crystal  system  functional  remark  result
rhombohedral GeTe(11-20) deposited on MgO(100)  -  r2SCAN+rVV10  -  work of separation 0.36 J/m²; shortest distance across 3.20 Å; interface dipole 0.14 eV
C54-TiSi2(111) contact on Si(001) with Ge_Si at the interface  1.12×10¹⁴/cm²  HSE06  an idealized interface; the same calculation in r2SCAN failed its lab check  energy relative to the main interface site (in place of Si, in the interior of Si) 0.03 eV; energy relative to the main interface site (in place of Si, in the third atomic layer of Si) 0.01 eV; energy relative to the main interface site (in place of Si, in the second atomic layer of Si) 0.00 eV; energy relative to the main interface site (in place of Si, in the interior of C54-TiSi2) 0.31 eV
LaLuO3/Sr0.5Ba0.5ZrO3 heterostructure (substrate: LaLuO3(001))  -  a dielectric-dependent hybrid with spin–orbit coupling  -  hole barrier from the first layer into the second 0.673 eV; calculated first layer's gap 6.562 eV; calculated second layer's gap 5.488 eV
P-4m2 InGaP2(100) [zincblende (110)] on I4/mcm BaTe2(112)  -  r2SCAN+rVV10  -  work of separation 0.75 J/m²; shortest distance across 2.53 Å; interface dipole 0.72 eV
Ge in place of In at the interface of TiN(001) on InP(001)  1.43×10¹⁴ per cm²  r2SCAN  a nearly equal site gives another shift; an idealized interface; this method failed its lab check on Si and Ge  energy relative to the main interface site (in place of In, in the interior of InP) 0.42 eV; energy relative to the main interface site (in place of In, in the sixth atomic layer of InP) 0.34 eV; energy relative to the main interface site (in place of In, in the fourth atomic layer of InP) 0.03 eV; energy relative to the main interface site (in place of In, in the interface) 1.04 eV; energy relative to the main interface site (in place of In, in the second atomic layer of InP) 0.00 eV
Ta3Mg on an amorphous SiO2 substrate  -  r2SCAN  a learned potential made the glass  effective work function 3.568 eV; work function of the parted electrode 3.376 eV; unrelaxed work of separation 1.870 J/m²
interface between Sc(0001) and AlF3(11−20)  -  r2SCAN+rVV10  the interface didn't stay intact; this method failed its lab check  work of separation 1.57 J/m²; work of adhesion (at most twice the metal's surface energy) 1.57 J/m²; contact angle 87 degrees
AuZn/BeTe(001) stack  -  r2SCAN  -  interface energy 0.61 J/m²
Cd(0001) on HfSi(111) (FeB structure)  -  r2SCAN+rVV10  -  work of separation 1.43 J/m²; work of adhesion (at most twice the metal's surface energy) 0.92 J/m²; contact angle 0 degrees; spacing 1.83 Å
I4/mmm Pt2Si(101) on Pnma GeS(100)  -  r2SCAN+rVV10 with HSE06 band edges  this method failed a lab check: a barrier's change between two metals on one substrate  electron barrier 0.97 eV; hole barrier 0.72 eV
LaMg(100) deposited on BeO(10-10)  -  r2SCAN+rVV10  -  shortest distance across 2.61 Å; interface dipole -0.13 eV
Tl3Ti on an amorphous HfSiO4 substrate  -  r2SCAN  a learned potential made the glass; this method failed a lab check: effective work function on HfO₂  effective work function 3.978 eV
Ba2Nb5O9(001) deposited on AlInAs2(001) [zincblende (100)]  -  r2SCAN+rVV10  this method failed a lab check: work of separation  work of separation 1.10 J/m²
Tm on CdSe(10-10)  -  r2SCAN with HSE06 band edges  this method failed a lab check: a barrier's change between two contacts on one III–V crystal; this method failed a lab check: a barrier's change between two nitrides or other such compounds on Si or Ge; 4f levels left out  electron barrier -0.55 eV; hole barrier 1.97 eV
Zr9S2(001) deposited on MgS(100)  -  r2SCAN+rVV10  -  shortest distance across 2.62 Å; interface dipole 0.64 eV
Ra(110) deposited on GaP(110)  -  r2SCAN+rVV10  -  shortest distance across 3.26 Å; interface dipole -2.04 eV